Simulation summary

Within PET-OMat-S (machine-learned potential), HfW2CrN2 (P4mm) (remark: without LO-TO splitting) is found to have a highest phonon wavenumber at q = 0 (without LO–TO splitting) of 635 cm-1.

Ti2CrWC4 (R-3m) was studied in PET-OMat-S (machine-learned potential), where its bulk modulus B0 equals 256 GPa.

The (11-20) facet of AlCu (R-3m) (film 8.2 angstroms in thickness) was studied in DFT-PBEsol, where its average distance from each atom to its closest neighbor equals 2.532 Å, its film thickness (nucleus to nucleus) equals 6.999 Å and its shortest interatomic contact equals 2.445 Å.

Within DFT-PBE, the (110) surface of B2 NiAl (Pm-3m) (4.1 Å film) is found to have a surface energy of 1.65 J m-2.